[r2SCAN] Ca2Ti6O11N2 (Cm): E_hull = 88 meV per atom, atomisation energy per atom = 6.51 eV/atom, mass density = 3.68 g cm⁻³
[r2SCAN+rVV10] RbCuCdS2 (Cmme): 3p orbital population per S atom (occupied states) = 5.1, band center ε_3p − E_VBM of occupied S states = -2.46 eV
[r2SCAN] SrRhPtAl5 (Imm2): Re(ε) at 633 nm = -8.0, ε_2 at 633 nm = 12
[r2SCAN] VCo6Al5 (Cmmm): C44 = 144 GPa, C55 = 147 GPa, C66 = 81.3 GPa
[r2SCAN] Sr2RhZn5 (I4mm): partial DOS of Sr 4d states at E_F per eV and Sr atom = 0.83, partial DOS of Rh 4d states at E_F per eV and Rh atom = 0.51, partial DOS of Zn 3d states at E_F per eV and Zn atom = 0.009
[r2SCAN+U shifted to the HSE06 gap] perovskite GdCoO3: optical absorption edge at 1 μm⁻¹ (direct transitions only) = 3.39 eV, calculated energy difference ΔE (absorption onset minus band gap) = 0.37 eV, optical absorption edge at 10 μm⁻¹ (direct transitions only) = 3.56 eV, optical absorption coefficient for vertical transitions at a wavelength of 589 nm = 0.00 per μm, theoretical maximum power conversion efficiency of a 0.5 μm thick solar cell from direct absorption = 1.7 %
[r2SCAN] NbFe6Al5 (Immm): 4d orbital population per Nb atom (occupied states) = 4.4, mean energy of the filled niobium 4d states measured from the Fermi level = -2.74 eV, 3d orbital population per Fe atom (occupied states) = 6.9, mean energy of the filled iron 3d states measured from the Fermi level = -2.27 eV, 3p orbital population per Al atom (occupied states) = 2.4, mean energy of the filled aluminum 3p states measured from the Fermi level = -3.82 eV
[r2SCAN+rVV10] Rb3Sr2CaCl9 (P-3m1): Ca quadrupolar coupling constant C_Q (absolute value) = 0.151 MHz, Ca NQR frequency ν_NQR (highest line) = 0.032 MHz